DFT results

1. CaO2 [Cmcm, no. 63]: DFT (r2SCAN) cell volume per atom 14 Å³/atom
2. KMoCl6 [R-3, no. 148]: PBEsol+DMFT largest paramagnetic-state d-shell local moment at long times 0.895 μ_B, largest instantaneous d-shell magnetic moment 1.798 μ_B, ratio of the quasiparticle effective mass to the band mass 1.812
3. Cs4K2Rb2SeS3 [Fmm2]: hybrid DFT (HSE06) cell volume per atom 43 Å³/atom
4. Sc3Ag2Zn3 [P-62m]: HSE12s calculated band gap 0.0 eV